Formula	Space group	Case	Functional	Result
BaSrCu	I4mm	-	r2SCAN+rVV10	density of states within about 0.2 eV of the Fermi energy 0.971 states/eV per atom; avg. Fermi velocity vF 3.640 10⁵ m/s
Sr2CuGe	R3m	-	r2SCAN	density of states within about 0.2 eV of the Fermi energy 0.680 states/eV per atom; avg. Fermi velocity vF 3.218 10⁵ m/s; isotropically averaged Drude plasma energy 2.783 eV; Drude ħω_p (ab-plane component) 3.377 eV; directionally averaged resistivity–mean free path product 26.09 10⁻¹⁶ Ω m²; in-plane ρ0 × λ (⊥ c) 18.24 10⁻¹⁶ Ω m²
RuPt2Al4	#166	under uniaxial strain of +2% in the [0001] direction, other dimensions fixed	PBEsol	density of states within about 0.2 eV of the Fermi energy 0.261 states/eV per atom; elastic strain energy 5.252 meV atom⁻¹; uniaxial stress (tension positive) 5.477 GPa
BaIn2Ga2	I4/mmm	-	PBEsol	density of states within about 0.2 eV of the Fermi energy 0.244 states/eV per atom; G_VRH 30.13 GPa; aggregate Young's modulus Y (VRH) 74.70 GPa; single-crystal elastic constant C11 75.59 GPa; single-crystal elastic constant C12 33.89 GPa; single-crystal elastic constant C13 31.25 GPa
SrGa2H2	P-3m1	-	HSEsol	density of states within about 0.2 eV of the Fermi energy 0.027 states/eV per atom
BaSrF2	#166	biaxial ε∥ = -1.5%, (0001) plane	HSE06	density of states within about 0.2 eV of the Fermi energy 0.189 states/eV per atom; avg. Fermi velocity vF 2.873 10⁵ m/s; elastic strain energy 2.858 meV atom⁻¹; mean in-plane stress (negative in compression) -1.076 GPa
YScC	#10	under uniaxial strain of +2.4% in the [010] direction, other dimensions fixed	r2SCAN	density of states within about 0.2 eV of the Fermi energy 0.782 states/eV per atom; elastic strain energy 6.073 meV atom⁻¹; uniaxial stress (tension positive) 3.891 GPa
B2 NiMn	Pm-3m	+0.8% uniaxial strain along [110]	r2SCAN	density of states within about 0.2 eV of the Fermi energy 0.528 states/eV per atom; avg. Fermi velocity vF 4.183 10⁵ m/s; spin polarization ratio near the Fermi energy -39.13 %; max. atomic spin moment ms 3.881 μB; elastic strain energy 0.536 meV atom⁻¹; uniaxial stress (tension positive) 1.756 GPa
ZrTa2C	Cmmm	-	HSEsol	density of states within about 0.2 eV of the Fermi energy 0.455 states/eV per atom; avg. Fermi velocity vF 4.488 10⁵ m/s
Zr3VN4	#25	-	PBEsol	density of states within about 0.2 eV of the Fermi energy 0.478 states/eV per atom; G_VRH 140.1 GPa; aggregate Young's modulus Y (VRH) 358.5 GPa; Poisson's ratio νH in the Hill approximation 0.280; longitudinal wave speed cL in a polycrystal 7.972 km/s; transverse sound velocity vt of the polycrystalline aggregate 4.409 km/s
Y2Cu2Zn	#71	same cell size and shape as Y2Pt2Zn	PBEsol	density of states within about 0.2 eV of the Fermi energy 0.830 states/eV per atom; isotropically averaged Drude plasma energy 3.952 eV; directionally averaged resistivity–mean free path product 12.95 10⁻¹⁶ Ω m²
Ti2C	#63	same cell size and shape as Ti2O	OFR2	density of states within about 0.2 eV of the Fermi energy 0.585 states/eV per atom
WNb	#146	-	LAK	density of states within about 0.2 eV of the Fermi energy 0.787 states/eV per atom
La2Cu2I	#187	-	HSE06	density of states within about 0.2 eV of the Fermi energy 0.628 states/eV per atom
NbMnRuIr	F-43m	+1% biaxial strain in the (111) plane, other dimensions held	HSE12s	density of states within about 0.2 eV of the Fermi energy 0.108 states/eV per atom; spin polarization ratio near the Fermi energy 4.27 %; max. atomic spin moment ms 4.432 μB; elastic strain energy 5.207 meV atom⁻¹; mean in-plane stress (negative in compression) 5.470 GPa
Ti2Ni	#139	+2.4% biaxial strain in (001), no Poisson relaxation	HISS	density of states within about 0.2 eV of the Fermi energy 0.528 states/eV per atom; avg. Fermi velocity vF 5.059 10⁵ m/s; elastic strain energy 18.08 meV atom⁻¹; mean in-plane stress (negative in compression) 8.067 GPa